Crystal, Space group, Case, Method, Longest Ge–neighbour distance in the first coordination sphere [Å], Average lateral strain [%]
monoclinic GeSi₂O₆, "C2, no. 5", +3% uniaxial strain parallel to [100], PBE, 1.757, -0.559